TiPt6Pd (P4/mmm), at 15 GPa / HISS (remark: without LO-TO splitting) / highest Γ-point phonon frequency: 236 cm-1
Li2CaI4 (C2/m) / r²SCAN+D3(BJ)-ATM / reciprocal of the direction-averaged inverse hole effective mass: 0.821 m_0
monoclinic Cd3In2GaP3Se3 (Cm) / PET-OMAD-S (machine-learned potential) / bulk elastic modulus: 59 GPa
monoclinic BaSr2Cu3O6 (C2/m) / DFT-r2SCAN / DOS within ~0.4 eV of EF: 0.190 states/eV per atom / maximum phonon frequency at Γ (simulation cell): 485.1 cm-1 / mixing energy relative to SrCuO2 and BaCuO2 in the P4/mmm structure: 14.73 meV/atom